Calculated properties

MACE-MPA-0 (machine-learned potential) predicts that a neutral Ni vacancy (next to 5 Co and 7 Ni) in Co7Ni5 in Pmm2 (36-atom cell, Ni-rich) has a ΔE_f of 1.70 eV.
AM05 predicts that a neutral missing Sc atom (site 2 of 2) in monoclinic Al2 N6 Sc3 Y1 in P2/m, no. 10 (24-atom supercell, elemental reference states) (remark: doubtful: it includes the strain energy of another functional's geometry) has a ΔE_f of 8.14 eV.
vdW-DF-C09 predicts that neutral Sn on the Au site (next to 5 In and 3 Sb) in monoclinic Au4 In3 Sb2 Sn3 in Cm, no. 8 (36-atom supercell, elemental reference states) (remark: doubtful: it includes the strain energy of another functional's geometry) has a ΔE_f of 1.05 eV.
DFT-HSE06 gives neutral Ag on the Zn site (14-fold site) in orthorhombic Ag1 Rh2 Zn3 in Cmmm, no. 65 (24-atom supercell, elemental reference states) (remark: doubtful: it includes the strain energy of another functional's geometry) a ΔE_f of 1.56 eV.